Simulation summary

Within rev-vdW-DF2, adsorbed PF3 on Ni–Si-terminated NiSi(010) (lattice constants ordered b < a < c) is found to have a change in zero-point vibrational energy (ZPVE) upon adsorption of 0.05 eV, a q_Bader(ads) of -0.07 e, a work function change upon adsorption at one adsorbate per 1.16 nm² of 0.12 eV and a maximum harmonic vibrational wavenumber of the adsorbate of 816 cm-1.

Rh(EtCp)(cod) adsorbed on Rh(100) (cod: 1,5-cyclooctadiene) was studied in rev-vdW-DF2 (remark: an adsorbed state has a lower form, perhaps behind a barrier), where its change in zero-point vibrational energy (ZPVE) upon adsorption equals -0.12 eV, its q_Bader(ads) equals 0.12 e, its work function change upon adsorption at one adsorbate per 1.82 nm² equals -1.36 eV and its maximum harmonic vibrational wavenumber of the adsorbate equals 3074 cm-1.

Within rev-vdW-DF2, Hdmap adsorbed on Al-terminated NiAl(100) (Hdmap: 1-dimethylamino-2-propanol) is found to have a change in zero-point vibrational energy (ZPVE) upon adsorption of 0.04 eV, a q_Bader(ads) of -0.36 e, a work function change upon adsorption at one adsorbate per 1.0 nm² of -1.56 eV and a maximum harmonic vibrational wavenumber of the adsorbate of 3117 cm-1.

Al(acac)I2 adsorbed on Al/Cu-terminated θ-CuAl2(101) (acac: acetylacetonate) was studied in rev-vdW-DF2 (remark: some starts fell apart, so it may be short-lived), where its change in zero-point vibrational energy (ZPVE) upon adsorption equals -0.03 eV, its q_Bader(ads) equals -1.36 e, its work function change upon adsorption at one adsorbate per 1.88 nm² equals 0.04 eV and its maximum harmonic vibrational wavenumber of the adsorbate equals 3055 cm-1.